DFT results

Q: What does r2SCAN meta-GGA give for Ti substituting for Hf in a TiN(001)/monoclinic HfO₂(010)/TiN(001) stack carrying 3.7 extra O atoms per nm² (3.2 angstrom from the electrode's outer atomic plane at interface no. 1, inside monoclinic HfO₂, bonding partners 6 O, 9.4×10¹³ per square centimetre) (remark: one site in one model)?
A: The number of electrons donated to the metal gate by the defect, Bader partitioning is 0.04, the minimum bond length at the Ti atom (Ti–O bond) is 1.77 Å and the Bader partial charge of Ti is 2.32 e.